First-principles data

With DFT-r2SCAN, we obtain for ScTiMn$_4$ (space group F$\bar{4}$3m, no. 216) (remark: doubtful) a density of electronic states g(E) within roughly 0.4 eV on either side of the Fermi level of 0.818 states/eV per atom, a degree of spin polarisation around E$_F$ of 25.52 % and a maximum site-projected spin moment of 1.445 μB.
With r2SCAN+D4, we obtain for BaMgAu (space group P-6m2) a density of electronic states g(E) within roughly 0.4 eV on either side of the Fermi level of 0.728 states/eV per atom.